DFT results

[r²SCAN+rVV10] 5-atom Cu cluster on bare bixbyite In2O3(111), lowest form found, unreacted with the surface (remark: this method missed its lab check; rests on an intact structure that is metastable against reacting with the surface): energy to split into adsorbed clusters of 3 and 2 atoms = 0.78 eV
[r²SCAN+rVV10] 5-atom Ni cluster on the TiN(111) surface terminated with a monolayer of O substituting for the next N layer, lowest form found, unreacted with the surface (remark: this method missed its lab check; rests on an intact structure that is metastable against reacting with the surface; an idealized termination): energy to split into adsorbed clusters of 3 and 2 atoms = 1.70 eV